Computed values

An As atom (bonded to 3 H, and to W of the surface) of intact adsorbed AsH3 on clean W(110) surface (coverage 0.88 per nm²) was studied in PBEsol ΔSCF on r2SCAN+rVV10 geometries (remark: its lab check passed, but had no case like this; its calibration, in a metal, may not carry over; at best metastable, as a reacted form is lower), where its As 3d5/2 core-level binding energy (CLBE, Fermi-level reference, aligned to one measured peak) equals 42.36 eV.